1. isolated neutral Al–Br diatomic system, lowest electronic state found, spin-unrestricted: scalar-relativistic CCSD(T) (remark: unlike r2SCAN's) 2M_S at R = 0.3 Å 2, 2M_S at R = 0.45 Å 2, 2M_S at R = 0.5 Å 2
2. gaseous ZrH2Cl2, name: dichlorodihydridozirconium: CCSD(T)//ωB97X-D3(BJ) (remark: not checked against measurements) IE_v 11.19 eV, adiabatic ionization potential with rearrangement of the cation 8.48 eV, VEA 1.04 eV, EA_adiab 1.38 eV, anion VDE 1.62 eV
3. isolated neutral Cu–Pd diatomic system, lowest electronic state found, the interaction energy over the bare nuclei's repulsion: scalar-relativistic r²SCAN (remark: not checked against measurements) screening function at r = 2.2 Å -0.000220
4. the reaction MoOBr* → MoBr* + O* on Mo(110): optB88-vdW//rev-vdW-DF2 (remark: the same calculation in rev-vdW-DF2 missed its lab check; further bonds break past the saddle) E<sub>TS</sub> − E<sub>IS</sub>, with the adsorbed reactant as initial state 0.37 eV
5. intermediate in the aqueous oxidation of the Ge-Si bond of GeH-Si at a corner of a ten-atom cage cut from silicon and capped with H, as on a (111) face, with Si elsewhere (a cluster model of SiGe) by HO2⁻, 3 further explicit waters, etchant at 1 mol/L, multistep oxidation; at this point: with the bond whole: B3LYP-D4/C-PCM length of the Ge–Si bond to the leaving group 2.878 Å
6. clean CoSi<sub>2</sub>(111) surface with Si–Co–Si trilayer termination, O atom (bonded to 2 O) of intact adsorbed O3, coverage 0.91 per nm²: r²SCAN on r²SCAN+rVV10 geometries (remark: at best metastable, as a reacted form is lower) Bader atomic charge q(O) in the electronic ground state -0.05 e, final-state Bader charge of O, including the core-hole charge -0.12 e, Bader electron gain ΔN of the adsorbate in response to core ionization (overestimates the transferred charge) 1.00
7. transfer of hfac from adsorbed BOC(CF<sub>3</sub>)(CHC(CF<sub>3</sub>)(O)) to the Rh(111) surface to leave an adsorbed B atom, hfac: hexafluoroacetylacetonate: rev-vdW-DF2 (remark: not checked against measurements) ΔE of reaction with adsorbates at infinite separation 0.92 eV
8. nickel (Fm-3m, #225), He in an interstitial position, ferromagnetic, most stable site, He next to 4 Ni, He taken from He gas: RPBE (remark: not checked against measurements) energy of solution ΔE<sub>sol</sub> (ZPE not included) 4.65 eV, zero-point-corrected energy of solution ΔE<sub>sol</sub> 4.73 eV
9. near-interface N dangling bond with mixed back bonds (two Ga, one Al) for Si<sub>3</sub>N<sub>4</sub> on polar-oriented Al<sub>0.25</sub>Ga<sub>0.75</sub>N, 1.0 Å into the Al0.25Ga0.75N from interface 2, the N face, (000-1), of Al0.25Ga0.75N against Si3N4: TASK (remark: one site in one model; shallow levels aren't counted; the defect moves or rebonds away from this site) most stable defect charge state with the Fermi energy at the valence-band maximum of Al<sub>0.25</sub>Ga<sub>0.75</sub>N 1 e, equilibrium charge state with E<sub>F</sub> at the conduction band edge of Al<sub>0.25</sub>Ga<sub>0.75</sub>N -1 e
10. Al<sub>2</sub>Mg (I4<sub>1</sub>/amd, #141), r2SCAN structure: HSE06 + Boltzmann transport with a constant mean free path (remark: not checked against measurements) three-axis-averaged transverse orbital Δρ/ρ(0) at Bℓ = 100 T nm (ℓ the mean free path) 7.7 %, three-axis-averaged transverse orbital Δρ/ρ(0) at Bℓ = 1000 T nm (ℓ the mean free path) 110 %, relative resistivity change from orbital motion in a longitudinal magnetic field, averaged over three axes at Bℓ = 100 T nm 4.7 %, relative resistivity change from orbital motion in a longitudinal magnetic field, averaged over three axes at Bℓ = 1000 T nm 50 %
11. Al5Mo (R-3c), interstitial Cl: r²SCAN + defect scattering theory (remark: not checked against measurements; may not be converged with the cell's size) orientationally averaged specific residual resistivity (dilute limit) 30.1 μΩ cm per at.%, a-axis residual resistivity per atomic percent in the dilute limit 35.3 μΩ cm per at.%, out-of-plane (c-axis) residual resistivity per at.%, dilute limit 19.7 μΩ cm per at.%
12. gaseous Rh(acac)3⁺, cation of: tris(acetylacetonato)rhodium: ωB97M-V//ωB97X-D3(BJ) spin multiplicity of the ground state 2
13. aqueous conversion of [SnCl2(H2O)4]²⁺ (octahedral, singlet) to [SnCl2(H2O)5]²⁺ (pentagonal bipyramidal, singlet), balanced by liquid water: ωB97M-V/SMD//B3LYP-D4 with 12 explicit outer waters and a learned potential's vibrations (remark: not checked against measurements; unsure by about 10 kJ/mol) ΔG⦵ at 25 °C 20.0 kJ mol⁻¹
14. Er-doped polar orthorhombic Hf<sub>0.5</sub>Zr<sub>0.5</sub>O<sub>2</sub> (Pca2₁) with Er on 6.25% of cation sites and charge-compensating vacancies on 1.56% of O sites, stress-free, one quasi-random Hf15Zr15Er2O63 cell: DFT-PBEsol tr(ε^S)/3 (static, relative) 24.1, low-frequency dielectric constant along [100], the long axis, at constant strain 21.0, strain-clamped static dielectric constant ε<sub>bb</sub> 25.9, ε<sub>c</sub> at fixed strain (static, polar axis) 25.4
15. In-Zn-O in the amorphous phase (In:Zn at. ratio 1:5), O atom (bonded to 1 In and 3 Zn; 2.33 Å from the defect) at interstitial H (charge -1; as H on metal; nearest metals Zn at 1.6 Å, Zn at 1.7 Å, Zn at 2.7 Å, Zn at 2.8 Å and In at 2.8 Å): LAK on r²SCAN geometries (remark: such values missed their lab check; a learned potential made the glass; usually not the lowest form at this charge) electric quadrupole coupling constant C_Q of the O-17 nucleus -2.57 MHz
16. aqueous oxidation of the Si-H bond of Si(SiH3)3-H (a cluster model of silicon) by H2O2 with F⁻, 3 further explicit waters, etchant at 1 mol/L, its parts already together, an alternative to the lowest path found, multistep oxidation: r²SCAN-D4/SMD//B3LYP-D4 (remark: this method missed its lab check) largest free energy barrier at 25 °C measured from the reactants or any preceding minimum 88.9 kJ mol⁻¹